formula; symmetry; method; result
AuLa2Sn3; No. 69; r²SCAN; "mean Bader basin volume (La) 25.1 Å³; mean Bader basin volume (Au) 29.3 Å³; mean Bader basin volume (Sn) 30.4 Å³"
CaF6VZn; No. 163; r²SCAN+U; "mean Bader basin volume (Ca) 12.0 Å³; mean Bader basin volume (Zn) 8.5 Å³; mean Bader basin volume (V) 10.4 Å³; mean Bader basin volume (F) 14.7 Å³"
C7H9FO3; No. 19; r²SCAN+rVV10; "mean Bader basin volume (C) 8.2 Å³; mean Bader basin volume (H) 5.5 Å³; mean Bader basin volume (O) 15.8 Å³; mean Bader basin volume (F) 16.2 Å³"
InLa2Rh5Zn2; No. 127; r²SCAN; "mean Bader basin volume (La) 19.4 Å³; mean Bader basin volume (Rh) 19.6 Å³; mean Bader basin volume (Zn) 11.7 Å³; mean Bader basin volume (In) 17.9 Å³"
SrCaW2O8; I-4m2; r²SCAN; "mean Bader basin volume (Sr) 16.0 Å³; mean Bader basin volume (Ca) 12.4 Å³; mean Bader basin volume (W) 11.5 Å³; mean Bader basin volume (O) 17.6 Å³"
K2US3; C2/m; r²SCAN+rVV10; "mean Bader basin volume (K) 21.0 Å³; mean Bader basin volume (U) 20.1 Å³; mean Bader basin volume (S) 33.9 Å³"
InNb5Ta4; No. 123; r²SCAN; "mean Bader basin volume (Ta) 18.9 Å³; mean Bader basin volume (Nb) 17.4 Å³; mean Bader basin volume (In) 21.1 Å³"
CaSr11; No. 123; r²SCAN; "mean Bader basin volume (Sr) 53.8 Å³; mean Bader basin volume (Ca) 79.3 Å³"
Be2N2Ra; No. 140; r²SCAN; "mean Bader basin volume (Ra) 28.0 Å³; mean Bader basin volume (Be) 1.8 Å³; mean Bader basin volume (N) 19.9 Å³"
ordered AlSb0.25As0.75; No. 215; r²SCAN+rVV10; "mean Bader basin volume (Al) 8.0 Å³; mean Bader basin volume (Sb) 45.1 Å³; mean Bader basin volume (As) 39.1 Å³"
MgAgIn14; P4/mmm; r²SCAN; "mean Bader basin volume (Mg) 8.6 Å³; mean Bader basin volume (Ag) 22.6 Å³; mean Bader basin volume (In) 26.4 Å³"
Ge2LaMnNi; No. 119; r²SCAN; "mean Bader basin volume (La) 21.6 Å³; mean Bader basin volume (Mn) 13.4 Å³; mean Bader basin volume (Ni) 15.3 Å³; mean Bader basin volume (Ge) 20.9 Å³"
Cd2Zn2TeSe3; C2; r²SCAN+rVV10; "mean Bader basin volume (Cd) 22.3 Å³; mean Bader basin volume (Zn) 15.2 Å³; mean Bader basin volume (Te) 40.0 Å³; mean Bader basin volume (Se) 32.6 Å³"
AuSnPSe3; P-1; r²SCAN+rVV10; "mean Bader basin volume (Au) 24.0 Å³; mean Bader basin volume (Sn) 26.4 Å³; mean Bader basin volume (P) 20.0 Å³; mean Bader basin volume (Se) 29.1 Å³"
Rh3RuZr4; No. 123; r²SCAN; "mean Bader basin volume (Zr) 13.4 Å³; mean Bader basin volume (Ru) 21.8 Å³; mean Bader basin volume (Rh) 21.6 Å³"
Ga2La3Si; No. 62; r²SCAN; "mean Bader basin volume (La) 27.4 Å³; mean Bader basin volume (Ga) 30.3 Å³; mean Bader basin volume (Si) 24.9 Å³"
La2NiPt3P4; P-4m2; r²SCAN; "mean Bader basin volume (La) 19.8 Å³; mean Bader basin volume (Ni) 13.1 Å³; mean Bader basin volume (Pt) 19.6 Å³; mean Bader basin volume (P) 15.9 Å³"
BaInRuZn2; No. 123; r²SCAN; "mean Bader basin volume (Ba) 28.3 Å³; mean Bader basin volume (Ru) 23.6 Å³; mean Bader basin volume (Zn) 22.3 Å³; mean Bader basin volume (In) 27.7 Å³"
Li4O6OsY; No. 5; r²SCAN; "mean Bader basin volume (Li) 3.2 Å³; mean Bader basin volume (Y) 11.9 Å³; mean Bader basin volume (Os) 10.8 Å³; mean Bader basin volume (O) 14.7 Å³"
BiSn2Ti8; No. 12; r²SCAN; "mean Bader basin volume (Ti) 15.0 Å³; mean Bader basin volume (Sn) 28.0 Å³; mean Bader basin volume (Bi) 29.7 Å³"
ZnS2O6·6H2O; P-1; r²SCAN+rVV10; "mean Bader basin volume (Zn) 8.6 Å³; mean Bader basin volume (H) 1.9 Å³; mean Bader basin volume (S) 5.6 Å³; mean Bader basin volume (O) 18.2 Å³"
TiSiS; P4/nmm; r²SCAN; "mean Bader basin volume (Ti) 9.4 Å³; mean Bader basin volume (Si) 15.8 Å³; mean Bader basin volume (S) 19.4 Å³"
Bi2PbSe2Te2; No. 166; r²SCAN+rVV10; "mean Bader basin volume (Pb) 25.6 Å³; mean Bader basin volume (Bi) 26.1 Å³; mean Bader basin volume (Te) 41.2 Å³; mean Bader basin volume (Se) 31.4 Å³"
NiPd3Pt12; No. 123; r²SCAN; "mean Bader basin volume (Ni) 9.8 Å³; mean Bader basin volume (Pd) 13.5 Å³; mean Bader basin volume (Pt) 15.8 Å³"